Q: What does r2SCAN+U shifted to the HSE06 gap give for Ba3CoO9Ru2 (space group Cmcm)?
A: The calculated absorption threshold measured from the band-gap energy is 0.14 eV, the absorption threshold for vertical transitions at α = 10 μm⁻¹ is 2.53 eV, the absorption coefficient at 589 nm from direct transitions is 0.00 per μm and the theoretical maximum power conversion efficiency of a 0.5 μm thick solar cell from direct absorption is 14.1 %.

Task: estimate the r²SCAN result for Cu2Mg7O9 (space group P-1).
Answer: largest magnetic moment from the spin density integrated over an atomic sphere 0.63 μB

Task: estimate the r2SCAN+rVV10 result for C14H18N4O2 (space group P-1).
Answer: energy above the ground-state hull 167 meV atom⁻¹, cohesive energy 4.78 eV/atom and crystal density 1.35 g/cc

Task: estimate the r²SCAN result for Fe6Ge2Si (space group P-62m).
Answer: bare intraband plasma frequency ħω_p 3.35 eV, lowest bare plasma energy over all polarisations 3.18 eV, energy of the lowest-lying plasmon 21.00 eV, quasi-static Q_LSPR (−ε_1/ε_2) at 633 nm 0.18, percentage of solar radiation absorbed by an opaque slab 40 % and fraction of daylight transmitted by a 10-nm-thick film 21 %

Task: estimate the r²SCAN result for Mn2NRuZn (space group P4/mmm).
Answer: C_abs/V of a small sphere in water (400–700 nm) 14 μm²/μm³ and C_abs/V of a small sphere in water (700–1350 nm) 4.8 μm²/μm³

Q: What does r²SCAN give for AlN3Y4 (space group P63/mmc)?
A: The interband ε_2 at 0.5 eV is 8.2, the interband ε_2 at 0.75 eV is 11, the interband ε_2 at 1 eV is 25, the interband ε_2 at 1.25 eV is 18, the interband ε_2 at 1.5 eV is 9.5 and the interband ε_2 at 2 eV is 5.7.

Q: What does r²SCAN give for Ag3Ba2Sr (space group P4/mmm)?
A: The formation energy is -0.23 eV/atom.

Q: What does r2SCAN shifted to the HSE06 gap give for KNa2CuF8 (space group P-1)?
A: The absorption threshold for vertical transitions at α = 10 μm⁻¹ is 1.99 eV and the theoretical maximum power conversion efficiency of a 0.5 μm thick solar cell from direct absorption is 18.2 %.

Task: estimate the r²SCAN result for HfNb11 (space group Cmmm).
Answer: interband ε_2 at 3 eV 18 and interband ε_2 at 5 eV 18

Task: estimate the r2SCAN shifted to the HSE06 gap result for LaSc3S6 (space group P21/m).
Answer: n(589 nm) at 15° from the a axis 2.95, real part of the refractive index for E ∥ b at 589 nm 3.01 and 589 nm refractive index for polarization 34° off the c-axis 3.01

Q: What does r²SCAN give for Ta2WRu5B2 (space group P4/mbm)?
A: The average volume per atom is 13.1 A^3/atom.

Task: estimate the r2SCAN+U+rVV10 result for Cl6MnPdTl (space group P1).
Answer: size of the spin moment per manganese atom with spin-orbit interaction included 3.71 μB and net spin magnetisation including spin-orbit coupling 4.00 μB per formula unit